HfAuMn [I4mm], at the lattice parameters of HfPdMn | LDA | density of states within about 0.4 eV of the Fermi level 0.962 states/eV per atom | largest spin moment on one atom 2.694 μB
PdNi2Si6 [I4/mmm] | MS2 (remark: doubtful: it includes the strain energy of another functional's geometry) | formation energy -0.1 eV/atom
Ag2AuGa4 [C2/m] | optB88-vdW | calculated band gap 0.0 eV
MoNbS4 [Pmmn], on the lattice of MoReS4 | mBEEF | calculated band gap 0.0 eV
Pd2CuSn [P4/mmm], at 4 GPa | optB88-vdW | density of states within about 0.2 eV of the Fermi level 0.414 states/eV per atom | mean Fermi velocity 6.723 10⁵ m/s
GeZrO3 [R3m] | vdW-DF-cx | formation energy -2.6 eV/atom
CaIrO3-type diiron trioxide, -1.6% isotropic strain within the (001) plane | rigid-ion Morse (force field) | energy relative to the unstrained cell 7.252 meV/atom | mean in-plane stress, positive in tension -8.257 GPa
C46H26Br6N8O12 [P-1] | vdW-DF2 (remark: doubtful) | hole mass (harmonic mean over directions) 6.872 m_e
SrCo3V4O12 [Im-3] | r²SCAN | volume 10 Å³/atom
MgSiCo2 [Fm-3m] | r²SCAN | density of states within about 0.2 eV of the Fermi level 0.449 states/eV per atom | mean Fermi velocity 2.795 10⁵ m/s | shear modulus (Hill average) 110.7 GPa | Young's modulus (Hill average) 277.7 GPa | elastic constant C11 313.9 GPa | elastic constant C12 125.6 GPa
TiRuRhTl [F-43m] | LDA | volume 15 Å³/atom
SiSn [P3m1] | GLLB-SC | electron effective mass 0.14 m_e